Simulation summary

When the etch step *Ta + *OH + HF(g) → *Ta-F + H2O(g) (HF turning OH into H2O) on amorphous Ta2O5 with a surface OH density of 4.7 nm⁻² (at a site with one Ta that starts bonded to O at 1.88, O at 1.93, O at 1.98, O at 2.01, O at 2.02 and O at 2.14 Å, 1.27 nm² cell) is calculated with r²SCAN+rVV10 (remark: one patch of a glass that a learned potential made; the surface is metastable, as it has a lower form), the ΔZPE for reactant adsorption is 0.07 eV and the change in zero-point energy from isolated reactants to isolated products is 0.07 eV.
When an isolated slab with 6 metal-atom layers built from bulk P42/nmc ZrO2 in the (110) orientation (indices for (a, b, c) = (3.6, 3.6, 5.2) Å, 2 HF(ads) per 26 Å² on each side) is calculated with PBEsol on r²SCAN+rVV10 geometries (remark: not checked against measurements), the γ_surf (mean of both faces, relative to the crystal and free HF at 0 K) is -0.95 J/m^2, the E_rel w.r.t. monoclinic P21/c bulk and HF(g) at 0 K is -182.5 meV per cation, the energy of the parent bulk crystal relative to the bulk monoclinic (P21/c) phase is 78.7 meV per cation and the total-energy change on adsorption per HF added to the pristine slab (negative if stabilizing) is -2.290 eV.
We ran rev-vdW-DF2 on the band of the up-and-down vibration of H bonded to three Cu (one mode per cell) at the reacting site after the step aniline → NHPh* + H* (aniline dissociates at a bond to H) on Cu(111) with no preadsorbed species (lateral cell size 0.9 nm²) (remark: such values missed their lab check in r2SCAN+rVV10; the product may have lower forms) and found that its harmonic frequency is 1066 cm^-1.
When a C atom (bonded to 3 H and O; C-O 1.45 Å; one of 2 alike) of intact adsorbed Hf(OMe)4 on Mo(110)-(2×1) with 0.5 ML of O in threefold hollow sites (coverage 0.89 × 10¹⁴ cm⁻²) is calculated with RPBE ΔSCF on r²SCAN+rVV10 geometries (remark: not checked against measurements), the core-level C 1s binding-energy shift (relative to C bonded to 3 H and O in gaseous Hf(OMe)4, after adding the adsorbate-free surface's work function) is -1.18 eV.
We ran DFT (PBEsol) on off-center substitutional Ti at the Si site in zirconium disilicide (ZrSi2) (No. 63) (Si 4c site with nearest-neighbor Si at 2.39 Å) (remark: not checked against measurements) and found that its formation energy relative to the most stable Ti site in the extreme Zr-rich limit, where a native defect has zero formation energy is 0.00 eV, its formation energy relative to the most stable Ti site in the extreme Si-rich limit, where a native defect has zero formation energy is 4.57 eV and its defect formation energy relative to the lowest-energy Ti site, with chemical potentials halfway between their extremes is 1.83 eV.
We ran rev-vdW-DF2 on splitting of CH3NC(CH3)(O)NCH3* into co-products CH3NC(CH3)O* and CH3N* on the (111) face of rhodium and found that its length of the breaking N-C bond in the transition state is 2.08 Å, its imaginary frequency of the transition state (magnitude, rigid slab) is 308 cm^-1, its net Bader charge of the adsorbate at the transition state is -0.81 e and its ZPVE correction to the forward barrier height is -0.08 eV.
When F_O in amorphous In-Ga-Zn-O (In:Ga:Zn = 2:1:2) (O position, pre-defect bond distances (Å): 1.88 (Zn), 2.07 (Ga), 2.16 (In), 2.34 (In)) is calculated with DD-PBE0 (remark: a learned potential made the glass; not checked against measurements; one site in one model), the trap depth E_c − E_t (1+/1-) is -0.22 eV.
We ran rev-vdW-DF2 on cyclo[CH2CH2CH2CHCH]* → cyclo[CH2CH2CHCHCH]* + H* on Si-terminated RhSi(011) (MnP type, b < a < c) (remark: this method missed its lab check) and found that its activation energy (E_a) relative to the adsorbed reactant state is 0.69 eV and its saddle-point energy with respect to the gaseous reactant is -0.39 eV.